Simulation summary

* CsF3 (space group R-3m, No. 166): r²SCAN with independent particles and HSE06's gap electronic contribution to the relative permittivity at the independent-particle level 3.26, difference in optical absorption threshold between polarizations 3.74 eV, linear absorption coefficient at a wavelength of 589 nm 0.00 per μm
* Be8P2Se5 (space group P42/nmc, No. 137): an independent-particle absorption spectrum (r²SCAN+rVV10, shifted to HSE06's gap) electronic contribution to the relative permittivity at the independent-particle level 6.52, IPA birefringence Δn(0) in the static limit 0.030, n(0) (IPA) 2.55, difference in optical absorption threshold between polarizations 1.43 eV, calculated optical absorption edge minus bandgap 1.08 eV
* KLiSe (space group P4/nmm, No. 129): r²SCAN with independent particles and HSE06's gap electronic contribution to the relative permittivity at the independent-particle level 3.88, reciprocal dispersive power 16.4, difference in optical absorption threshold between polarizations 0.23 eV, linear absorption coefficient at a wavelength of 589 nm 0.00 per μm
* CdP4 (space group P21/c, No. 14): r²SCAN+rVV10 with independent particles and HSE06's gap electronic contribution to the relative permittivity at the independent-particle level 10.98, difference in optical absorption threshold between polarizations 0.52 eV, theoretical maximum solar cell efficiency for a film 500 nm thick 22.6 %, linear absorption coefficient at a wavelength of 589 nm 7.44 per μm
* RbCdSb (space group P63/mmc, No. 194): r²SCAN+rVV10 with independent particles and HSE06's gap electronic contribution to the relative permittivity at the independent-particle level 10.38, difference in optical absorption threshold between polarizations 1.55 eV, theoretical maximum solar cell efficiency for a film 500 nm thick 24.5 %, linear absorption coefficient at a wavelength of 589 nm 11.42 per μm
* K2TeI4 (space group P4/mmm): an independent-particle absorption spectrum (r²SCAN, shifted to HSE06's gap) electronic contribution to the relative permittivity at the independent-particle level 4.53, difference in optical absorption threshold between polarizations 2.13 eV, calculated optical absorption edge minus bandgap 1.62 eV
* Rb3SnP3S8 (space group Cmcm): r²SCAN with independent particles and HSE06's gap electronic contribution to the relative permittivity at the independent-particle level 4.92, difference in optical absorption threshold between polarizations 0.38 eV, theoretical maximum solar cell efficiency for a film 500 nm thick 9.6 %, linear absorption coefficient at a wavelength of 589 nm 0.00 per μm
* Na2SnO2 (space group Pbca, No. 61): r²SCAN+rVV10 with independent particles and HSE06's gap electronic contribution to the relative permittivity at the independent-particle level 4.28, reciprocal dispersive power 6.4, difference in optical absorption threshold between polarizations 0.19 eV, theoretical maximum solar cell efficiency for a film 500 nm thick 3.4 %, linear absorption coefficient at a wavelength of 589 nm 0.00 per μm
* Rb2ZrS3 (space group Cmcm, No. 63), gap: HSE06, wavelength: 589, thickness: 500: r²SCAN+rVV10 with independent particles and HSE06's gap electronic contribution to the relative permittivity at the independent-particle level 4.39
* NbO2F (space group Imma, No. 74): r²SCAN with independent particles and HSE06's gap electronic contribution to the relative permittivity at the independent-particle level 4.55, difference in optical absorption threshold between polarizations 1.19 eV, theoretical maximum solar cell efficiency for a film 500 nm thick 4.2 %, linear absorption coefficient at a wavelength of 589 nm 0.00 per μm
* Sr2AgAs2H (space group P3m1): r²SCAN with independent particles and r²SCAN's gap electronic contribution to the relative permittivity at the independent-particle level 11.56, difference in optical absorption threshold between polarizations 1.50 eV
* In3PO4 (space group P63): r²SCAN+rVV10 with independent particles and HSE06's gap electronic contribution to the relative permittivity at the independent-particle level 7.69, difference in optical absorption threshold between polarizations 0.01 eV, theoretical maximum solar cell efficiency for a film 500 nm thick 8.8 %, linear absorption coefficient at a wavelength of 589 nm 17.97 per μm
* KAuS2 (space group P4/mbm): r²SCAN+rVV10 with independent particles and HSE06's gap electronic contribution to the relative permittivity at the independent-particle level 6.46, difference in optical absorption threshold between polarizations 0.00 eV, theoretical maximum solar cell efficiency for a film 500 nm thick 8.6 %, linear absorption coefficient at a wavelength of 589 nm 0.00 per μm
* SrTiCl6 (space group R-3, No. 148): r²SCAN+rVV10 with independent particles and HSE06's gap electronic contribution to the relative permittivity at the independent-particle level 3.87, reciprocal dispersive power 10.8, difference in optical absorption threshold between polarizations 0.00 eV, theoretical maximum solar cell efficiency for a film 500 nm thick 1.3 %, linear absorption coefficient at a wavelength of 589 nm 0.00 per μm
* TlBiS2 (space group R3m, No. 160), gap: HSE06, wavelength: 589, thickness: 500: r²SCAN+rVV10 with independent particles and HSE06's gap electronic contribution to the relative permittivity at the independent-particle level 11.88
* B2S3 (space group P-6c2, No. 188): r²SCAN+rVV10 with independent particles and HSE06's gap electronic contribution to the relative permittivity at the independent-particle level 4.63, reciprocal dispersive power 7.7, difference in optical absorption threshold between polarizations 0.33 eV, theoretical maximum solar cell efficiency for a film 500 nm thick 7.3 %, linear absorption coefficient at a wavelength of 589 nm 0.00 per μm